Compound; Symmetry; Case; Method; Remark; Result; expt.
Ti3Hf2CN4; R3m, #160; S-on-N substitution (site 1 of 4), with 25% sulfur; PBEsol; -; D(E) averaged from about 0.4 eV below to about 0.4 eV above EF 0.386 states/eV per atom; -
Pt3S2Se4; C2/m, #12; (010) surface plane, film 11.1 angstroms in thickness; PBEsol; -; "average distance from each atom to its closest neighbor 2.390 angstrom; film thickness t from the outermost nuclear positions 9.348 angstrom; shortest interatomic contact 2.313 angstrom"; -
Cu2O; Pn-3m, #224; (111) surface plane, film 12.5 angstroms in thickness; r2SCAN+rVV10; doubtful: it includes the strain energy of another functional's geometry; surface energy σ 1.2 J/m2; -
Ca2SbCl; P3m1; (11-20) surface, 9.2 Å film; PBE; doubtful: it includes the strain energy of another functional's geometry; surface energy σ 0.5 J/m2; -
AlB2-type HfB2; -; vanadium-on-Hf substitution, site fraction 1/8; r2SCAN; -; D(E) averaged from about 0.4 eV below to about 0.4 eV above EF 0.162 states/eV per atom; -
CuI; P3m1, #156; nanosheet, 2L; PBE+D3(BJ)+SOC; -; E_vac − E_VBM 4.4 eV; CuI (F-43m): ionisation energy 6 eV (photoemission threshold)
In2TeSe; P63mc, #186; -; LDA+SOC; doubtful: the gap is so narrow that the bands may be crossed or inverted; computed direct band gap 0.029 eV; -
NiIrAs; P4/nmm, #129; -; r2SCAN; -; D(E) averaged from about 0.4 eV below to about 0.4 eV above EF 0.209 states/eV per atom; -